First-principles data

Formula	Space group	System	Theory	Remark	Result
C (carbon)	Fd-3m, cubic	tin–carbon complex (Sn_C–C_i), charge +1, Cs symmetry, further mode above the host's phonon bands: the 3rd highest of 4 calculated, largest on a C with 4 C as neighbours	r2SCAN meta-GGA	the defect has a further local mode, which wasn't calculated	harmonic frequency 1425 cm⁻¹
CH3CHCHC on Pt(111)	-	-	RPBE//rev-vdW-DF2	the same calculation in rev-vdW-DF2 missed its lab check	ΔEf [CH4(g)/H2(g) reference] 4.53 eV
hydroxylated monoclinic HfO2(-111), with 2.3 terminal OH and 2.3 bridging OH per nm²	-	band of the C-C stretch of CH3 bonded to C (mixed with the rock of CH3 bonded to C; skeletal bend at S bonded to C and two Hf; the higher in wavenumber of 2 such; one mode per cell) at the reacting site after the step OH* + EtSH → SEt* + H2O, 1.3 nm² cell	GGA-PBEsol	the product may have lower forms	mean bond length ⟨r⟩ of the stretching bonds 1.515 Å
zinc-blende ZnS(110) at full H2S coverage (one per top Zn), one third dissociatively adsorbed as SH and H	-	reaction S-H* + WF6 → S-WF5* + HF (first ligand exchange), surface supercell of 1.22 nm²	rev-vdW-DF2//r²SCAN+rVV10	not checked against measurements; the reference surface relaxed to a lower form	pre-reaction adsorption energy, negative when bound -0.15 eV; energy of reaction between isolated reactants and isolated products 0.08 eV; reaction energy to the adsorbed product state, referenced to the separated reactants, before desorption -0.23 eV; desorption energy of the volatile product 0.31 eV
amorphous 3:2:1 indium-gallium-zinc oxide	-	In atom (bonded to 6 O; 3.32 Å from the defect) at interstitial H (charge +1; as a hydroxyl; nearest metals Zn at 2.3 Å, Ga at 2.4 Å, In at 2.6 Å, Ga at 3.0 Å and In at 3.0 Å)	HSE06 on r²SCAN geometries	such values missed their lab check, which had only other elements; a learned potential made the glass	¹¹⁵In C_Q 267 MHz
loss of one Br atom from adsorbed MoBr4 to the Mo(110) surface, leaving MoBr3* and Br*, at a NH precoverage of 10.7 per nm²	-	A = 1.12 nm²	RPBE//rev-vdW-DF2	an adsorbed state may be short-lived	activation energy (Ea) relative to the adsorbed reactant state 0.02 eV
MgO (magnesium oxide)	-	titanium–vacancy complex (Ti_Mg–V_Mg), charge -2, spin 1, about C2v symmetry, nucleus: Ti with 6 O at 2.09 to 2.21 Å, part of the defect and with the most spin	PBEsol on HSE06 geometries	not checked against measurements	nuclear quadrupole coupling constant CQ of ⁴⁷Ti -31.9 MHz
hydrogen-terminated silicon (100)-(2×1) with one hydrogen atom at each end of every dimer	-	band of the C-C stretch of CH3 bonded to C (mixed with the wag of CH2 bonded to C and Si; one mode per cell) at the reacting site after the step Si-H* + Si(nPr)(OMe)3 → Si-Si(nPr)(OMe)2* + MeOH, simulation cell of 1.2 nm²	r²SCAN+rVV10	the product may have lower forms	portion of the band attributable to the stated motion 63 %
Te-substituted AlSb (F-43m, Sb-site dopant fraction 6.25%, dopant concentration 1.1×10²¹ cm⁻³)	-	periodic dopant array, charge state q = 0, cell fixed to the undoped r2SCAN+rVV10 lattice, no SOC	r2SCAN meta-GGA	not checked against measurements; the sampled k-points may miss some valleys	EF − E_CBM 0.261 eV
amorphous 2:3:1 indium-gallium-zinc oxide	-	O atom (bonded to 1 In, 1 Ga and 1 Zn at 1.84 to 2.04 Å), melt-quench model no. 7, without defects	HSE06 on r²SCAN geometries	such values missed their lab check; a learned potential made the glass	C_Q(¹⁷O) 4.77 MHz
Y2Si2O7 in non-crystalline form	-	reaction Si-O + HF → Si-F + H-O of one molecule with one Si-O bond, representative scissile bond of 1.67 Å, attacked Si center 4-fold coordinated by O, departing O 2-fold by Si with a bond angle of 123°	r²SCAN+rVV10	not checked against measurements; a learned potential made the glass; the search is unsure in glasses with a metal	energy of the pre-reaction complex relative to the gas-phase molecule and the bare glass -1.04 eV
GaN (gallium nitride)	-	silver incorporated on the gallium sublattice (Ag_Ga), charge +1, spin 3/2, about C3v symmetry, nucleus: Ag with 4 N at 2.14 Å, part of the defect and with the most spin	DD-PBE0 on HSE06 geometries	-	integrated spin magnetization in the atom's Voronoi volume 0.552 electrons
SiO2(101) (α-cristobalite, 4.9 single silanols/nm²)	-	band of the N-C stretch of CH2 bonded to C and N (mixed with the N-C stretch of CH3 bonded to N; the higher in wavenumber of 2 such; one mode per cell) at the reacting site after the step O-H* + Hf(NEtMe)4 → O-Hf(NEtMe)3* + HNEtMe, simulation cell of 1.6 nm²	rev-vdW-DF2	the product may have lower forms	mean bond length ⟨r⟩ of the stretching bonds 1.465 Å
bixbyite-structure In2O3(111) surface hydroxylated with 3.4 bridge-bonded OH per nm²	-	reaction O-H* + O-InMe(dmp)* → (O)2In(dmp)* + CH4 (later ligand exchange; following O-H* + InMe2(dmp) → O-InMe(dmp)* + CH4; the grafted In is bonded to one O and one OH of the surface; dmp = 3-dimethylaminopropyl), surface supercell of 1.78 nm²	r²SCAN+rVV10	not checked against measurements; may be largely strain	reaction energy with products at infinite separation 1.63 eV; pre-desorption reaction energy (to adsorbed products) 1.37 eV; desorption energy of the volatile product 0.26 eV
gaseous Cr(CO)5(PH3)	-	name: pentacarbonyl(phosphine)chromium	PBE0-D3(BJ)//ωB97X-D3(BJ)	not checked against measurements	EA (adiabatic, anion made up of loosely associated fragments) 0.81 eV; vertical detachment energy of the anion (weakly bound fragments) 2.43 eV
H-precovered AlN(0001)	-	reaction GaCl(g) + H* → GaHCl* (insertion in a surface bond) at a surface Al atom, 75% H coverage of the top-layer atoms, lateral cell area 1.00 nm²	transition-state theory on r²SCAN+rVV10	not checked against measurements; a lower path may exist; other bonds change too	log10(rate/s⁻¹) per free site from the gas at 1 Torr, 1100 °C 2.0; log10(rate/s⁻¹) per free site from the gas at 1 Torr, 1350 °C 2.0; log10(rate/s⁻¹) per free site from the gas at 1 Torr, 1600 °C 2.1